Computed values

crystal, space group, functional, bulk modulus K [GPa]
GeSn4, R-3m, GFN1-xTB (tight binding), 60